Task: estimate the r2SCAN result for ZnO (space group P63mc) doped with 1.2×10²¹ cm⁻³ Sr (2.78% of the Zn sublattice) (periodic charge-neutral doping, pristine r2SCAN lattice constants, SOC not included) (remark: not checked against measurements).
Answer: number of free carriers per dopant in the host's bands 0.00

Task: estimate the HSE06 result for a vacancy of C in C in Fd-3m (charge -2, spin 1, about C3v symmetry, nucleus: C with 4 C at 1.50 to 1.56 Å, 1.5 Å from the atom with the most spin, mean of 6 alike).
Answer: principal ¹³C hyperfine value (smallest in size) -5.59 MHz, principal ¹³C hyperfine value (middle in size) -8.29 MHz, principal ¹³C hyperfine value (largest in size) -8.67 MHz and core-polarization part of the isotropic ¹³C hyperfine coupling 0.85 MHz

Q: What does scalar-relativistic LDA give for a single gas-phase pair of neutral Ne and Na atoms (state: lowest found, energy reference: free atoms) (remark: not checked against measurements)?
A: The interaction energy (0.8 Å apart) is 80.96 eV, the interaction energy (0.9 Å apart) is 54.37 eV, the interaction energy (1 Å apart) is 33.82 eV, the interaction energy (1.1 Å apart) is 20.58 eV, the interaction energy (1.2 Å apart) is 12.48 eV and the interaction energy (1.3 Å apart) is 7.556 eV.

Task: estimate the scalar-relativistic r²SCAN result for an isolated pair of neutral Ca and Pb atoms (lowest electronic state found, the interaction energy over the bare nuclei's repulsion) (remark: not checked against measurements; lacks spin-orbit coupling, which matters here).
Answer: screening function (1.6 Å apart) 0.00137, screening function (1.8 Å apart) 0.000734, screening function (2 Å apart) 0.000374, screening function (2.2 Å apart) 0.000149, screening function (2.4 Å apart) -1.56e-05 and screening function (2.6 Å apart) -0.000121

Task: estimate the r2SCAN result for a Ga atom (bonded to 4 O; 3.53 Å from the defect) at an O vacancy (charge 0; the missing O was bonded to 2 In, 1 Ga and 1 Zn; nearest metals Ga at 1.7 Å, Zn at 1.7 Å, In at 2.5 Å, In at 3.0 Å and Ga at 3.5 Å) in a-In–Ga–Zn–O with cation ratio In:Ga:Zn = 5:1:3 (remark: not checked against measurements; a learned potential made the glass; with the core hole its sign may differ).
Answer: initial-state Ga 1s binding-energy shift (relative to its element's mean in the defect-free film) -0.04 eV and initial-state Ga 1s binding-energy shift (relative to the same atom without the defect) -0.04 eV

Task: estimate the r²SCAN with HSE06 band edges + a hydrogenic model with r²SCAN's band mass result for boron at the silicon position (BSi) in zincblende GeSi (remark: this method missed its lab check).
Answer: transition level above valence band (0/-1) 0.03 eV and transition level below conduction band (0/-1) 1.06 eV

Task: estimate the r²SCAN ΔSCF on r²SCAN+rVV10 geometries result for an N atom (in C4H12N2Zr; bonded to 2 C and Zr; one of 2 alike) of the adsorbed product of the step O-H* + O-Zr(NMe2)3* → (O)2Zr(NMe2)2* + HNMe2 (earlier: Zr(NMe2)4 binds at O-H and loses NMe2 as HNMe2) on a-SiO2 functionalized with OH at 4.1 groups/nm² (adsorbed at an areal density of 0.69/nm²) (remark: its lab check passed, but had no case like this; one small patch, and a learned potential made the glass; the surface is metastable, as it has a lower form; the product may have lower forms).
Answer: core-level N 1s binding energy (from the vacuum level of the adsorbate-free surface, calibrated to one measured line) 403.44 eV

Task: estimate the RPBE//rev-vdW-DF2 result for SiF adsorbed on the Si-terminated TaSi2(10-12) surface (remark: the same calculation in rev-vdW-DF2 missed its lab check).
Answer: formation energy (against HF(g), SiH4(g) and H2(g)) -1.31 eV